DFT results

Compound  Space group  Theory  Result
Sc₃PdGe₃  #12  r2SCAN  average QTAIM atomic volume of Sc 11.9 Å3; average QTAIM atomic volume of Pd 20.8 Å3; average QTAIM atomic volume of Ge 24.2 Å3
NiPt₆Cu  #12  r2SCAN  average QTAIM atomic volume of Ni 9.9 Å3; average QTAIM atomic volume of Pt 15.9 Å3; average QTAIM atomic volume of Cu 10.0 Å3
Ti2Rh3Ir3  Pmmm  r2SCAN  average QTAIM atomic volume of Ti 8.6 Å3; average QTAIM atomic volume of Rh 14.9 Å3; average QTAIM atomic volume of Ir 17.0 Å3
indium borate (InBO₃)  #62  r2SCAN  average QTAIM atomic volume of In 11.4 Å3; average QTAIM atomic volume of B 1.5 Å3; average QTAIM atomic volume of O 13.7 Å3